BaAgTiTaO6 (F-43m), (110) surface by r²SCAN -> γ_surf 1.16 J/m2